NbWSe2Te2 (space group P3m1), -3% biaxial strain in the (0001) plane by r2SCAN+rVV10 -> density of states within about 0.2 eV of the Fermi level 0.635 states/eV per atom
ZrTiSi4 (space group Amm2), +2% biaxial strain in the (001) plane by DFT-PBE -> density of states within about 0.2 eV of the Fermi level 0.258 states/eV per atom
In2Al2BN5 (space group R3m, rhombohedral) by vdW-DF-cx (remark: doubtful: it includes the strain energy of another functional's geometry) -> energy of formation -0.67 eV per atom
In10GaSn (space group C2, monoclinic), -1.2% equibiaxial strain in (001) by DFT-PBE -> volume 26.8 Å³ per atom
InAlPAs (space group P3m1, trigonal), -1% equibiaxial strain in (0001) by PBE0@PBE -> theoretical smallest direct gap 2.654 eV
α-Hg2MoO4, uniaxially strained by +1.6% along [001] by r2SCAN+rVV10 -> longest distance from O to its first shell of neighbours 1.902 Å, mean transverse strain -0.581 %
Au3InBi (space group P2/m, monoclinic), -3% equibiaxial strain in (001) by DFT-PBEsol -> longest distance from Au to its first shell of neighbours 3.699 Å, strain normal to the (001) plane 5.134 %
Sn4SSe7, sheet by DFT-r2SCAN (remark: doubtful) -> electron affinity 5.36 eV